crystal	space group	method	avg. Bader charge (Ta) [e]	avg. Bader charge (W) [e]	avg. Bader charge (Ru) [e]
tetragonal Ta4WRu3	No. 139	r²SCAN	1.11	-0.82	-1.21